DFT results

## CO on N-precovered Ru(0001) (3.9 N/nm²), 1.02 nm² cell
rev-vdW-DF2 results
remark: the search may have missed a lower arrangement of the layer
smallest bond length between C of the adsorbate and Ru of the surface: 1.90 Å
C-O bond length of the adsorbed species: 1.15 Å